DFT results

## Au5PdV2 [I4/mmm]
r²SCAN results
remark: doubtful: the cell and its end members may not have kept one structure
mixing energy relative to VPd3 and VAu3 in the Pm-3m structure: -6.552 meV/atom